| formula | space group | case | theory | electronic density of states near the Fermi level (within about 0.4 eV) [states/eV per atom] |
|---|---|---|---|---|
| BaSrZrTaO6 | P4/nmm | +1.5% shear strain between [001] and [110] | r2SCAN-L | 0.203 |